{"compound": "CaNdZnTaO6", "space_group": "F-43m", "system": "on the lattice of SrNdZnTaO6", "method": "PBE", "net moment [μB/atom]": 0.30}
{"compound": "Fe2Ge3Si", "space_group": "Fmm2, no. 42", "method": "PBE", "net moment [μB/atom]": 0.00}